Simulation summary

r2SCAN meta-GGA gives B11 ZrAg (P4/nmm) an energy of formation of -0.12 eV per atom. r2SCAN+rVV10 gives MnVTe3 (P21/m) an energy of formation of -0.52 eV per atom. r2SCAN+rVV10 predicts that SrAuScTe3 (Pnma) has an energy of formation of -1.28 eV per atom. r2SCAN meta-GGA predicts that Mg3Ag5 (Cmmm) has an energy of formation of -0.15 eV per atom. r2SCAN meta-GGA predicts that Mg8AgIn2 (P4/mmm) has an energy of formation of -0.08 eV per atom. r2SCAN meta-GGA predicts that Li5HF4 (R-3m) has an energy of formation of -2.62 eV per atom. r2SCAN meta-GGA predicts that Ca2MgAu2 (C2/m) has an energy of formation of -0.71 eV per atom. r2SCAN meta-GGA gives NaBaBiHfO6 (F-43m) an energy of formation of -2.42 eV per atom.